Relaxed structures from a DFT study of these cases:
- the Ni-B pair (Ni on Cu's site and interstitial B) in Cu (Fm-3m); 108-site supercell
- Ni on Cu's site in Cu (Fm-3m); 108-site supercell
- interstitial B in Cu (Fm-3m); 108-site supercell

They can include metastable forms, forms that only their symmetry keeps from distorting, and reference structures, such as a clean host or a free molecule. Many lattices were held, and may come from another functional. Learned potentials proposed many of the starting structures, and made any amorphous part.

A supercell with Ni in place of Cu and interstitial B (1 B, 107 Cu and 1 Ni atoms), relaxed in r2SCAN:
109
Lattice="0 0 10.7158 10.7158 0 0 0 10.7158 0" pbc="T T T"
B 7.144 0 1.684
Cu 1.786 0 1.784
Cu 5.199 0 1.791
Cu 9.089 0 1.791
Cu 0.031 1.814 1.785
Cu 3.541 1.814 1.785
Cu 7.144 1.945 1.791
Cu 1.786 3.587 1.784
Cu 5.33 3.603 1.785
Cu 8.958 3.603 1.785
Cu 0.015 5.358 1.784
Cu 3.557 5.358 1.784
Cu 7.144 5.358 1.784
Cu 1.786 7.129 1.784
Cu 5.33 7.113 1.785
Cu 8.958 7.113 1.785
Cu 7.144 8.771 1.791
Cu 0.031 8.902 1.785
Cu 3.541 8.902 1.785
Cu 0.031 0 3.597
Cu 3.541 0 3.597
Cu 1.786 1.799 3.586
Cu 5.343 1.801 3.581
Cu 8.945 1.801 3.581
Cu 0.007 3.579 3.579
Cu 3.565 3.579 3.579
Cu 7.144 3.603 3.597
Cu 1.786 5.358 3.58
Cu 5.344 5.358 3.586
Cu 8.943 5.358 3.586
Cu 0.007 7.137 3.579
Cu 3.565 7.137 3.579
Cu 7.144 7.113 3.597
Cu 1.786 8.916 3.586
Cu 5.343 8.915 3.581
Cu 8.945 8.915 3.581
Cu 7.144 0 3.66
Cu 1.786 0 5.372
Cu 5.342 0 5.373
Cu 8.946 0 5.373
Cu 0.003 1.792 5.364
Cu 3.568 1.792 5.364
Cu 7.144 1.802 5.373
Cu 1.786 3.577 5.365
Cu 5.352 3.575 5.364
Cu 8.936 3.575 5.364
Cu 0.005 5.358 5.365
Cu 3.567 5.358 5.365
Cu 7.144 5.358 5.372
Cu 1.786 7.138 5.365
Cu 5.352 7.14 5.364
Cu 8.936 7.14 5.364
Cu 0.003 8.924 5.364
Cu 3.568 8.924 5.364
Cu 7.144 8.914 5.373
Cu 0.009 0 7.141
Cu 3.563 0 7.141
Cu 7.144 0 7.146
Cu 1.786 1.794 7.143
Cu 5.35 1.794 7.143
Cu 8.938 1.794 7.143
Cu 0.004 3.576 7.144
Cu 3.568 3.576 7.144
Cu 7.144 3.581 7.141
Cu 1.786 5.358 7.145
Cu 5.35 5.358 7.143
Cu 8.938 5.358 7.143
Cu 0.004 7.14 7.144
Cu 3.568 7.14 7.144
Cu 7.144 7.135 7.141
Cu 1.786 8.922 7.143
Cu 5.35 8.922 7.143
Cu 8.938 8.922 7.143
Cu 1.786 0 8.914
Cu 5.336 0 8.908
Cu 8.951 0 8.908
Cu 0.005 1.792 8.923
Cu 3.567 1.792 8.923
Cu 7.144 1.808 8.908
Cu 1.786 3.577 8.923
Cu 5.352 3.577 8.923
Cu 8.936 3.577 8.923
Cu 0.005 5.358 8.923
Cu 3.567 5.358 8.923
Cu 7.144 5.358 8.914
Cu 1.786 7.139 8.923
Cu 5.352 7.139 8.923
Cu 8.936 7.139 8.923
Cu 0.005 8.924 8.923
Cu 3.567 8.924 8.923
Cu 7.144 8.908 8.908
Ni 7.144 0 10.565
Cu 0.027 0 10.689
Cu 3.545 0 10.689
Cu 1.786 1.797 10.702
Cu 5.353 1.791 10.705
Cu 8.934 1.791 10.705
Cu 0.003 3.575 10.706
Cu 3.569 3.575 10.706
Cu 7.144 3.599 10.689
Cu 1.786 5.358 10.704
Cu 5.346 5.358 10.702
Cu 8.941 5.358 10.702
Cu 0.003 7.141 10.706
Cu 3.569 7.141 10.706
Cu 7.144 7.117 10.689
Cu 1.786 8.918 10.702
Cu 5.353 8.925 10.705
Cu 8.934 8.925 10.705

A supercell with Ni in place of Cu and interstitial B (1 B, 107 Cu and 1 Ni atoms), relaxed in r2SCAN:
109
Lattice="0 0 10.7158 10.7158 0 0 0 10.7158 0" pbc="T T T"
Cu 1.817 0.027 1.785
Cu 5.334 0.028 1.778
Cu 8.92 0.152 1.776
Cu 0.025 1.815 1.785
Cu 3.573 1.8 1.785
Cu 7.116 1.809 1.778
Cu 1.801 3.571 1.786
Cu 5.344 3.571 1.785
Cu 8.929 3.572 1.785
Cu 0.028 5.326 1.786
Cu 3.573 5.343 1.786
Cu 7.116 5.327 1.785
Cu 8.93 6.985 1.786
Cu 1.817 7.116 1.786
Cu 5.329 7.119 1.785
Cu 0.159 8.93 1.786
Cu 3.572 8.931 1.785
Cu 6.991 8.94 1.776
B 8.933 8.927 1.789
Cu 0.007 0.01 3.579
Cu 3.575 0.013 3.583
Cu 7.133 0.011 3.582
Cu 1.792 1.791 3.578
Cu 5.353 1.791 3.578
Cu 8.929 1.815 3.597
Cu 0.013 3.57 3.585
Cu 3.572 3.572 3.581
Cu 7.131 3.569 3.583
Cu 8.93 5.326 3.6
Cu 1.792 5.352 3.579
Cu 5.353 5.352 3.578
Cu 0.011 7.133 3.583
Cu 3.574 7.131 3.585
Cu 7.134 7.137 3.579
Cu 1.817 8.93 3.6
Cu 5.329 8.931 3.597
Cu 8.93 8.93 3.731
Cu 1.791 0.007 5.363
Cu 5.353 0.007 5.364
Cu 8.929 0.027 5.389
Cu 0.006 1.791 5.364
Cu 3.572 1.792 5.364
Cu 7.136 1.791 5.364
Cu 1.792 3.572 5.364
Cu 5.352 3.572 5.364
Cu 8.93 3.571 5.372
Cu 0.007 5.352 5.364
Cu 3.572 5.352 5.364
Cu 7.137 5.353 5.363
Cu 1.792 7.137 5.364
Cu 5.353 7.137 5.364
Cu 8.93 7.116 5.389
Cu 0.028 8.93 5.389
Cu 3.573 8.93 5.372
Cu 7.116 8.93 5.389
Cu 0.011 0.013 7.147
Cu 3.573 0.01 7.145
Cu 7.13 0.014 7.145
Cu 1.792 1.792 7.144
Cu 5.352 1.792 7.144
Cu 8.929 1.8 7.145
Cu 0.009 3.572 7.144
Cu 3.572 3.572 7.143
Cu 7.134 3.571 7.145
Cu 8.93 5.343 7.145
Cu 1.792 5.352 7.144
Cu 5.352 5.352 7.144
Cu 0.013 7.131 7.146
Cu 3.572 7.135 7.144
Cu 7.131 7.133 7.147
Cu 1.801 8.93 7.145
Cu 5.344 8.931 7.145
Cu 8.929 8.931 7.144
Cu 1.792 0.007 8.924
Cu 5.358 0.009 8.93
Cu 8.921 0.028 8.906
Cu 0.006 1.791 8.925
Cu 3.572 1.792 8.924
Cu 7.135 1.786 8.93
Cu 1.792 3.572 8.924
Cu 5.352 3.572 8.924
Cu 8.929 3.571 8.916
Cu 0.006 5.352 8.925
Cu 3.572 5.352 8.924
Cu 7.136 5.352 8.924
Cu 1.792 7.137 8.925
Cu 5.353 7.138 8.925
Cu 8.929 7.119 8.901
Cu 0.025 8.931 8.901
Cu 3.573 8.931 8.916
Cu 7.116 8.938 8.906
Cu 8.92 8.94 10.563
Cu 0.01 0.011 10.705
Cu 3.573 0.014 10.702
Ni 7.129 0.015 10.701
Cu 1.792 1.791 10.708
Cu 5.358 1.786 10.707
Cu 8.921 1.809 10.688
Cu 0.011 3.569 10.703
Cu 3.573 3.571 10.706
Cu 7.13 3.571 10.702
Cu 8.929 5.327 10.688
Cu 1.791 5.353 10.709
Cu 5.353 5.352 10.708
Cu 0.007 7.137 10.706
Cu 3.575 7.133 10.703
Cu 7.133 7.134 10.705
Cu 1.817 8.93 10.688
Cu 5.334 8.938 10.688

A supercell with Ni in place of Cu and interstitial B (1 B, 107 Cu and 1 Ni atoms), relaxed in r2SCAN:
109
Lattice="0 0 10.7158 10.7158 0 0 0 10.7158 0" pbc="T T T"
Ni 7.177 0 0.024
Cu 10.687 0 0.027
Cu 1.776 1.796 0.012
Cu 5.377 1.791 0.011
Cu 8.923 1.79 0.013
Cu 3.574 3.601 0.028
Cu 7.151 3.578 0.007
Cu 10.708 3.575 0.008
Cu 1.773 5.358 0.014
Cu 5.372 5.358 0.014
Cu 8.93 5.358 0.01
Cu 3.574 7.115 0.028
Cu 7.151 7.138 0.007
Cu 10.708 7.141 0.008
Cu 1.776 8.92 0.012
Cu 5.377 8.924 0.011
Cu 8.923 8.926 0.013
Cu 3.574 0 0.154
Cu 1.76 0 1.816
Cu 5.394 0 1.805
Cu 8.924 0 1.794
Cu 3.573 1.812 1.815
Cu 7.152 1.785 1.783
Cu 10.709 1.792 1.791
Cu 1.779 3.578 1.792
Cu 5.367 3.577 1.792
Cu 8.93 3.576 1.792
Cu 3.573 5.358 1.801
Cu 7.151 5.358 1.792
Cu 10.709 5.358 1.793
Cu 1.779 7.138 1.792
Cu 5.367 7.139 1.792
Cu 8.93 7.139 1.792
Cu 3.573 8.903 1.815
Cu 7.152 8.931 1.783
Cu 10.709 8.924 1.791
Cu 3.576 0 3.569
Cu 7.16 0 3.57
Cu 10.7 0 3.571
Cu 1.773 1.799 3.571
Cu 5.373 1.798 3.569
Cu 8.929 1.794 3.571
Cu 3.573 3.586 3.572
Cu 7.151 3.575 3.57
Cu 10.71 3.577 3.572
Cu 1.777 5.358 3.572
Cu 5.368 5.358 3.572
Cu 8.93 5.358 3.572
Cu 3.573 7.13 3.572
Cu 7.151 7.14 3.57
Cu 10.71 7.138 3.572
Cu 1.773 8.917 3.571
Cu 5.373 8.918 3.569
Cu 8.929 8.921 3.571
Cu 1.759 0 5.327
Cu 5.387 0 5.326
Cu 8.929 0 5.345
Cu 3.573 1.813 5.326
Cu 3.573 5.358 5.344
Cu 3.573 8.903 5.326
Cu 7.15 1.792 5.353
Cu 10.709 1.793 5.353
Cu 1.779 3.578 5.352
Cu 5.366 3.576 5.352
Cu 8.93 3.577 5.352
Cu 7.15 5.358 5.353
Cu 10.71 5.358 5.353
Cu 1.779 7.138 5.352
Cu 5.366 7.14 5.352
Cu 8.93 7.139 5.352
Cu 7.15 8.924 5.353
Cu 10.709 8.923 5.353
Cu 3.575 0 6.984
Cu 7.172 0 7.12
Cu 10.684 0 7.119
Cu 1.775 1.797 7.133
Cu 5.368 1.794 7.136
Cu 8.93 1.798 7.132
Cu 3.572 3.601 7.117
Cu 7.149 3.575 7.14
Cu 10.71 3.577 7.137
Cu 1.773 5.358 7.131
Cu 5.371 5.358 7.131
Cu 8.929 5.358 7.135
Cu 3.572 7.114 7.117
Cu 7.149 7.141 7.14
Cu 10.71 7.138 7.137
Cu 1.775 8.919 7.133
Cu 5.368 8.922 7.136
Cu 8.93 8.918 7.132
Cu 1.631 0 8.93
B 3.574 0 8.924
Cu 5.517 0 8.947
Cu 8.925 0 8.938
Cu 7.175 1.806 8.938
Cu 10.686 1.812 8.931
Cu 3.569 1.943 8.932
Cu 1.757 3.603 8.93
Cu 5.385 3.601 8.93
Cu 8.929 3.584 8.931
Cu 3.572 5.358 8.93
Cu 7.158 5.358 8.93
Cu 10.699 5.358 8.93
Cu 1.757 7.113 8.93
Cu 5.385 7.115 8.93
Cu 8.929 7.132 8.931
Cu 3.569 8.773 8.932
Cu 7.175 8.91 8.938
Cu 10.686 8.904 8.931
